Crystal; Space group; Case; Theory; Remark; Result
Zn3S2Se; P3m1; Bi at the Se position, 1 in 4; DFT-LDA; doubtful: the moment doesn't fit the electron count, so bands are partly filled on this k-mesh; "net spin magnetization integrated over the cell 0.556 μB; maximum site-projected spin moment 0.254 μB"
YbNi4As2; P42/mnm; (001) surface, 3.7 Å film; r²SCAN+rVV10; doubtful: it includes the strain energy of another functional's geometry; surface energy σ 1.77 J m-2